At the DFT (PBE) level, Cs2TiGe3O9 in P63/m (-0.75% biaxial strain in the (0001) plane) shows a hole mass (harmonic mean over directions) of 3.863 m_e, an energy relative to the unstrained cell of 0.821 meV/atom and a mean in-plane stress, positive in tension of -0.849 GPa.
At the GLLB-SC level, orthorhombic MgSiN2 in Pna21 shows a hole mass (harmonic mean over directions) of 1.521 m_e.
At the DFT (PBEsol) level, YTaO4 in P-4m2 shows a hole mass (harmonic mean over directions) of 1.276 m_e.
At the vdW-DF level, Ba2SnTiO6 in P4/mmm (at p = 8 GPa) (remark: doubtful) shows a hole mass (harmonic mean over directions) of 1.191 m_e.
At the LAK level, YScAl2N4 in Pmm2 (under biaxial strain of -1.5% in the (100) plane) shows a hole mass (harmonic mean over directions) of 0.497 m_e.
According to DFT (PBE), PbFCl in P63/mmc (+0.5% uniaxial strain parallel to [0001]) has a hole mass (harmonic mean over directions) of 1.071 m_e, an energy relative to the unstrained cell of 0.038 meV/atom and a uniaxial stress, positive in tension of 0.177 GPa.
At the PBEsol+D3 level, Lu3CuS3Te2 in P-62m ((10-10) plane strained biaxially by +3%, remaining dimensions unchanged) shows a hole mass (harmonic mean over directions) of 0.743 m_e.
According to DFT (PBEsol), BaSrHfPbO6 in Pmm2 (remark: doubtful) has a hole mass (harmonic mean over directions) of 1.247 m_e.
At the r2SCAN meta-GGA level, AlN in P63/mmc shows a hole mass (harmonic mean over directions) of 1.997 m_e.
According to GFN1-xTB (tight binding), zinc-blende Si0.5Ge0.5 (-1% uniaxial strain parallel to [111]) (remark: doubtful: the gap is so narrow that the bands may be inverted) has a hole mass (harmonic mean over directions) of 0.211 m_e.
According to DFT (PBE), ZrP2S6 in Fdd2 (under biaxial strain of +1.2% in the (100) plane) has a hole mass (harmonic mean over directions) of 1.523 m_e.
According to optB88-vdW, WMoS2Se2 in P3m1 (under biaxial strain of -2.4% in the (0001) plane) (remark: doubtful: the gap is so narrow that the bands may be inverted) has a hole mass (harmonic mean over directions) of 0.830 m_e.
According to PBE+D3, Al3As2Sb in P3m1 has a hole mass (harmonic mean over directions) of 0.228 m_e.
At the DFT-LDA level, ZnBi2SnO6 in R3 shows a hole mass (harmonic mean over directions) of 2.097 m_e.
According to DFT (PBE), AsFeO3 in R3m (applied [1-100]–[0001] shear of +6.75%) has a hole mass (harmonic mean over directions) of 1.306 m_e, a largest spin moment on one atom of 3.756 μB, an energy relative to the unstrained cell of 1.863 meV/atom and a shear stress of 0.726 GPa.
At the DFT-LDA level, MgSn2TeO6 in Fm-3m (on the lattice of MgPb2TeO6) shows a hole mass (harmonic mean over directions) of 0.560 m_e.
According to DFT (PBEsol), a sheet of ZrPtS2Se2 (in-plane strain: -0.75%, biaxial) has a hole mass (harmonic mean over directions) of 0.687 m_e, an energy relative to the unstrained cell of 1.304 meV/atom and a mean in-plane stress, positive in tension of -0.666 N/m.
According to WC, ordered Cd0.5Zn0.5S in P3m1 has a hole mass (harmonic mean over directions) of 0.359 m_e.
According to DFT-LDA, Al2TaNbN4O2 in P1 has a hole mass (harmonic mean over directions) of 2.101 m_e.
At the DFT (PBEsol) level, Sr2TiSnO6 in P4/mmm (at p = 5 GPa) (remark: doubtful) shows a hole mass (harmonic mean over directions) of 1.058 m_e.
At the MS2 level, HfSnO4 in I41/a (at p = 12 GPa) shows a hole mass (harmonic mean over directions) of 1.737 m_e.
At the rVV10 level, α-BeCl2 in Ibam (+2.4% biaxial strain in the (001) plane) shows a hole mass (harmonic mean over directions) of 3.044 m_e, an energy relative to the unstrained cell of 1.431 meV/atom and a mean in-plane stress, positive in tension of 0.554 GPa.
At the PBEsol+D3(BJ) level, sinoite (Si2N2O) (under biaxial strain of -2.4% in the (001) plane) shows a hole mass (harmonic mean over directions) of 1.776 m_e, an energy relative to the unstrained cell of 10.99 meV/atom and a mean in-plane stress, positive in tension of -6.198 GPa.
At the DFT (PBEsol) level, Mg5S4Te in R3m shows a hole mass (harmonic mean over directions) of 0.436 m_e.